Simulation summary

Cr2Te in Cmcm by PBEsol (remark: doubtful) => net magnetic moment 0.05 μB/atom